First-principles data

crystal & case & method & remark & electric quadrupole coupling constant C_Q of the O-17 nucleus [MHz] & asymmetry ηQ of the quadrupole coupling tensor \\
\hline
glassy InGaZnO4 & O atom (bonded to 1 In and 3 Zn at 1.91 to 2.13 Å), melt-quench model no. 1, without defects & r²SCAN & such values missed their lab check; a learned potential made the glass & -1.23 & 0.11 \\